transition-state theory on rev-vdW-DF2//r²SCAN+rVV10 (no better than guessing on published processes) gives the initial uptake of bis(ethylcyclopentadienyl)ruthenium after the inhibitor hexafluoroacetylacetone (enol) (100 Pa; a full layer wherever it stays) on clean Cu(111) vs. SiOCH modelled as methylated a-SiO$_{2}$ with 2.8 Si-CH$_{3}$/nm² and 1.4 OH/nm² (precursor at 10 Pa) (remark: this method missed its lab check on sticking probabilities; first steps on ideal surfaces, not a film's selectivity; one patch of a glass that a learned potential made; the limits are for a further step that takes 1 s or no time; the slab may have a lower form; this approach missed its lab check on selectivity; uptake on Cu(111) may be too high; uptake on SiOCH may be too high) a lower bound on log10 of the ratio of uptake rates, Cu(111) to SiOCH, at 150 °C of 12.1, a lower bound on log10 of the ratio of uptake rates, Cu(111) to SiOCH, at 250 °C of 11.2, a lower bound on log10 of the ratio of uptake rates, Cu(111) to SiOCH, at 350 °C of 8.9, an upper limit of log10 of the uptake rate on Cu(111) over that on SiOCH at 150 °C of 17.2, an upper limit of log10 of the uptake rate on Cu(111) over that on SiOCH at 250 °C of 13.0 and an upper limit of log10 of the uptake rate on Cu(111) over that on SiOCH at 350 °C of 10.4.